DFT results

Crystal; Symmetry; Case; Theory; Remark; Result
KRbPdO2; C2/m; -; r²SCAN; -; "ε∞ (isotropic average) 4.134; polarization-averaged long-wavelength refractive index 2.033"
trigonal B2NP; P3m1; -; N12; doubtful; "ε∞ (isotropic average) 7.938; polarization-averaged long-wavelength refractive index 2.817"
rhombohedral BiRbTe2; R-3m; -; GGA-PBEsol; doubtful; "ε∞ (isotropic average) 11.59; mean κ_lat (T = 300 K) 1.523 W/m-K; phonon thermal conductivity perpendicular to the c-axis at 300 K 1.665 W/m-K; κph ∥ c at 300 K 1.239 W/m-K; average lattice thermal conductivity of the isotopically pure crystal at 300 K 1.532 W/m-K; polarization-averaged long-wavelength refractive index 3.404"
orthorhombic AuCs2As; Cmcm; -; AK13; -; "ε∞ (isotropic average) 5.308; polarization-averaged long-wavelength refractive index 2.304"
monoclinic Au2K3CsSb2; Pm; at the lattice parameters of CsK3Au2As2; GGA-PBEsol; doubtful; "ε∞ (isotropic average) 8.682; polarization-averaged long-wavelength refractive index 2.946"
trigonal Cu2NaKTe2; P-3m1; -; GGA-PBEsol; doubtful; "ε∞ (isotropic average) 9.056; mean κ_lat (T = 300 K) 2.327 W/m-K; phonon thermal conductivity perpendicular to the c-axis at 300 K 3.170 W/m-K; κph ∥ c at 300 K 0.642 W/m-K; average lattice thermal conductivity of the isotopically pure crystal at 300 K 2.351 W/m-K; polarization-averaged long-wavelength refractive index 3.009"
Li2TlPO4; I-42m; -; HLE16; -; "ε∞ (isotropic average) 2.851; polarization-averaged long-wavelength refractive index 1.689; birefringence Δn (ne − no) -0.017"
rhombohedral Zn3CdMgSe5; R3m; -; GGA-PBEsol; doubtful; "ε∞ (isotropic average) 6.924; mean κ_lat (T = 300 K) 5.503 W/m-K; phonon thermal conductivity perpendicular to the c-axis at 300 K 6.678 W/m-K; κph ∥ c at 300 K 3.154 W/m-K; average lattice thermal conductivity of the isotopically pure crystal at 300 K 5.695 W/m-K; polarization-averaged long-wavelength refractive index 2.631"
rhombohedral Bi2Au3K2Cs; R-3m; -; GGA-PBEsol; doubtful; "ε∞ (isotropic average) 12.86; polarization-averaged long-wavelength refractive index 3.586"
La2SSeH2; P-3m1; -; GGA-PBEsol; -; "ε∞ (isotropic average) 8.117; polarization-averaged long-wavelength refractive index 2.849; birefringence Δn (ne − no) -0.049"
monoclinic Sc3Na2KSe6; Cm; -; GGA-PBEsol; -; "ε∞ (isotropic average) 7.150; polarization-averaged long-wavelength refractive index 2.674"
orthorhombic CsClF2; Pnnm; -; r²SCAN; -; "ε∞ (isotropic average) 2.177; polarization-averaged long-wavelength refractive index 1.476"
tetragonal AgK5O2Te; P4/mmm; -; r²SCAN; -; "ε∞ (isotropic average) 3.190; polarization-averaged long-wavelength refractive index 1.786"
MgGaAlSeSTe2; P1; +1.5% biaxial strain in the (010) plane; r2SCAN+D4; -; "ε∞ (isotropic average) 5.986; polarization-averaged long-wavelength refractive index 2.447"
orthorhombic ZnHgBe2Te4; Pmm2; -; N12; doubtful; "ε∞ (isotropic average) 9.475; polarization-averaged long-wavelength refractive index 3.078"
rhombohedral Al3GaBP5; R3m; -; r²SCAN; doubtful; "ε∞ (isotropic average) 8.402; polarization-averaged long-wavelength refractive index 2.899"